First-principles data

When a (11-20)-oriented Al4 As4 Cd1 Se1 surface (space group R3m) (slab thickness = 4.0 Å) is calculated with MACE-MPA-0 (machine-learned potential), the specific surface energy is 0.50 J m⁻².
When the (11-20) surface of BaIrGaO6 (space group P312) (5.2 Å film) is calculated with HSE06 (remark: doubtful: it includes the strain energy of another functional's geometry), the specific surface energy is 0.38 J m⁻².
When the (010) surface of Cu2AsSe2S (space group Cmc21) (3.7 Å film) is calculated with PET-OMat-S (machine-learned potential), the specific surface energy is 0.11 J m⁻².
When a (001)-oriented Au1 Nb4 surface (space group C2/m) (slab thickness = 21.7 Å) is calculated with r²SCAN, the specific surface energy is 2.20 J m⁻².
When a (100)-oriented Ni1 Pt2 Ta1 surface (space group Pmmn) (slab thickness = 8.8 Å) is calculated with PBEsol, the specific surface energy is 2.35 J m⁻².
We ran PET-OMat-S (machine-learned potential) on a (110)-oriented H6 K1 Rh1 Sr1 surface (space group F-43m) (slab thickness = 10.8 Å) and found that its specific surface energy is 0.33 J m⁻².
We ran optB88-vdW on a (110)-oriented Nb1 Si1 Ta1 surface (space group Fmmm) (slab thickness = 8.8 Å) (remark: doubtful: it includes the strain energy of another functional's geometry) and found that its specific surface energy is 2.44 J m⁻².
We ran r²SCAN on a (001)-oriented Ga2 Sr5 surface (space group C2/c) (slab thickness = 12.1 Å) and found that its specific surface energy is 0.60 J m⁻².
We ran r²SCAN on a (001)-oriented Ba1 O4 W1 surface (space group P21/m) (slab thickness = 14.6 Å) and found that its specific surface energy is 0.39 J m⁻².
When a (100)-oriented Cu1 Pt2 Zn1 surface (space group I4/mmm) (slab thickness = 5.9 Å) is calculated with SOGGA (remark: doubtful: it includes the strain energy of another functional's geometry), the specific surface energy is 2.17 J m⁻².
We ran PBEsol on a (001)-oriented Co8 Mo1 surface (space group I4/mmm) (slab thickness = 5.2 Å) and found that its specific surface energy is 3.14 J m⁻².
When the (110) surface of HfNi2Ga (space group Fm-3m) (4.2 Å film) is calculated with PBEsol, the specific surface energy is 1.86 J m⁻².
We ran PBEsol on a (110)-oriented C2 Hf1 N1 Ti2 surface (space group I4mm) (slab thickness = 8.8 Å) and found that its specific surface energy is 1.56 J m⁻².
We ran PBEsol on a (11-20)-oriented Ba1 Mn1 P2 S8 surface (space group P-3) (slab thickness = 8.7 Å) and found that its specific surface energy is 0.51 J m⁻².
We ran LDA on a (10-11)-oriented As1 Li1 Sn1 surface (space group R-3m) (slab thickness = 14.4 Å) (remark: doubtful: it includes the strain energy of another functional's geometry) and found that its specific surface energy is 0.51 J m⁻².
When a (11-20)-oriented Al2 As2 B1 P1 surface (space group P3m1) (slab thickness = 5.6 Å) is calculated with r²SCAN, the specific surface energy is 0.49 J m⁻².
When the (11-20) surface of AcCuF6 (space group R-3m) (10.7 Å film) is calculated with HSE06, the specific surface energy is 0.33 J m⁻².
When a (11-20)-oriented P4 Sn3 surface (space group R-3m) (slab thickness = 4.1 Å) is calculated with HISS (remark: doubtful: it includes the strain energy of another functional's geometry), the specific surface energy is 0.46 J m⁻².
When a (11-20)-oriented Ag1 Sb1 Sn2 surface (space group R-3m) (slab thickness = 8.4 Å) is calculated with HSE06 (remark: doubtful: it includes the strain energy of another functional's geometry), the specific surface energy is 0.38 J m⁻².
When a (010)-oriented orthorhombic NiGe surface (space group Pnma) (slab thickness = 5.1 Å) is calculated with SevenNet-l3i5 (machine-learned potential), the specific surface energy is 1.16 J m⁻².
We ran HSE06 on a (100)-oriented Nb4 Pt1 surface (space group Fmmm) (slab thickness = 6.9 Å) (remark: doubtful: it includes the strain energy of another functional's geometry) and found that its specific surface energy is 2.67 J m⁻².
We ran PET-MAD-S 1.6 (machine-learned potential) on a (110)-oriented Cu1 Sb1 Sn1 surface (space group F-43m) (slab thickness = 4.6 Å) and found that its specific surface energy is 0.39 J m⁻².
We ran HSE06 on a (11-20)-oriented Al2 C2 Ta3 Zr1 surface (space group P3m1) (slab thickness = 6.2 Å) (remark: doubtful: it includes the strain energy of another functional's geometry) and found that its specific surface energy is 2.76 J m⁻².
We ran LDA on a (100)-oriented Be2 P4 Si1 Sn1 surface (space group I-4) (slab thickness = 5.2 Å) (remark: doubtful: it includes the strain energy of another functional's geometry) and found that its specific surface energy is 1.12 J m⁻².
We ran r²SCAN on a (110)-oriented Al4 Ni3 Ru2 Ti1 surface (space group P4mm) (slab thickness = 6.3 Å) and found that its specific surface energy is 2.02 J m⁻².
We ran HSE06 on a (100)-oriented Cs2 O4 U1 surface (space group I4/mmm) (slab thickness = 4.4 Å) and found that its specific surface energy is 0.41 J m⁻².
When a (100)-oriented Hf1 Nb2 Sn1 surface (space group P21/m) (slab thickness = 4.2 Å) is calculated with HSE12 (remark: doubtful: it includes the strain energy of another functional's geometry), the specific surface energy is 2.13 J m⁻².
We ran PBEsol on the (10-11) surface of SrMn2F6 (space group P-31m) (14.0 Å film) and found that its specific surface energy is 0.40 J m⁻².
We ran LDA on the (100) surface of NiSi (space group Pmmn) (7.4 Å film) (remark: doubtful: it includes the strain energy of another functional's geometry) and found that its specific surface energy is 2.12 J m⁻².
When a (001)-oriented Au1 La1 surface (space group Pnma) (slab thickness = 8.9 Å) is calculated with r²SCAN, the specific surface energy is 1.03 J m⁻².
When a (110)-oriented Mg2 Sr1 Y1 surface (space group P4/mmm) (slab thickness = 8.4 Å) is calculated with MACE-MPA-0 (machine-learned potential), the specific surface energy is 0.57 J m⁻².
We ran vdW-DF-cx on a (100)-oriented Au4 Pd3 Y1 surface (space group Immm) (slab thickness = 9.9 Å) (remark: doubtful: it includes the strain energy of another functional's geometry) and found that its specific surface energy is 1.75 J m⁻².